In3 S4 [Fd-3m, No. 227] was studied in LDA, where its D(E) averaged from about 0.4 eV below to about 0.4 eV above EF equals 0.317 states/eV per atom. Within PBEsol, Mo6 Pt7 [R-3m, No. 166] is found to have a D(E) averaged from about 0.4 eV below to about 0.4 eV above EF of 0.886 states/eV per atom. Ag1 Ga1 Se4 Sn1 [Imma, No. 74] was studied in WC (remark: doubtful: the average over energy may be far from the value at the Fermi level itself, and can even change the other way), where its D(E) averaged from about 0.4 eV below to about 0.4 eV above EF equals 0.278 states/eV per atom. O4 Te3 U4 [I4/mmm, No. 139] (under uniaxial strain of +4.5% in the [001] direction) was studied in optPBE-vdW (remark: doubtful), where its D(E) averaged from about 0.4 eV below to about 0.4 eV above EF equals 1.693 states/eV per atom and its spin polarization near EF equals 95.04 %. Al1 C6 Si5 Zr12 [P-62m, No. 189] was studied in r2SCAN, where its D(E) averaged from about 0.4 eV below to about 0.4 eV above EF equals 0.340 states/eV per atom. Within r2SCAN, Al1 Mn1 [P4/mmm, No. 123] (+2.4% isotropic strain within the (001) plane) (remark: not the ground state) is found to have a D(E) averaged from about 0.4 eV below to about 0.4 eV above EF of 1.184 states/eV per atom and a maximum atom-resolved spin moment of 2.795 μ_B. In experiments on unstrained Al1 Mn1 (τ, P4/mmm), the ordered moment is 1.94 μB (for Mn). Cr1 Ni9 Sc2 [P4/mmm, No. 123] (with the lattice vectors of Sc2CrPt9) was studied in PBEsol, where its D(E) averaged from about 0.4 eV below to about 0.4 eV above EF equals 1.359 states/eV per atom, its spin polarization near EF equals 37.23 % and its maximum atom-resolved spin moment equals 2.348 μ_B. Nb1 S4 Sn1 [Pmmn, No. 59] was studied in r2SCAN-L, where its D(E) averaged from about 0.4 eV below to about 0.4 eV above EF equals 0.391 states/eV per atom.